First-principles data

TlAgZn$_2$O$_4$ (R$\bar{3}$m)
functional: r2SCAN meta-GGA
V/N: 13.8 Å³/atom

Cu3Mg3MnO8 (C2/m)
functional: r2SCAN+rVV10
formation energy: -1.91 eV/atom

Ge$_3$As$_6$S (C2/m)
functional: PET-MAD, harmonic, on a structure that the potential relaxed and DFT didn't
minimum optical mode frequency at Γ from a machine-learning force field (MLFF, imaginary modes negative): 14 1/cm
highest zone-centre mode wavenumber from an ML force field neglecting LO/TO splitting: 360 1/cm
lowest phonon frequency at cell-doubling wavevectors from a machine-learning potential (negative if imaginary): 10 1/cm
frequency of the most unstable phonon mode with a machine-learned interatomic potential (negative, or 0 if all modes are stable): 0 1/cm
MLIP maximum phonon frequency: 360 1/cm
first moment of the normalised phonon DOS from a machine-learned potential: 171 1/cm

Fe$_3$Co$_4$B$_3$(20$\bar{2}$1) (P6$_3$mc)
functional: r2SCAN meta-GGA
surface energy: 2.75 J/m2

Nb4CrC4 (I4/m)
functional: DFT (PBEsol)
B$_0$: 257 GPa

C-type gallium metaphosphate
functional: r2SCAN meta-GGA
magnetic moment per atom: 0.00 Bohr magnetons per atom

Mn$_2$CoSi (P4/nmm)
functional: r2SCAN meta-GGA
V/N: 12.0 Å³/atom

RaAg$_2$Au$_4$ (P$\bar{1}$)
functional: r2SCAN meta-GGA
V/N: 22.8 Å³/atom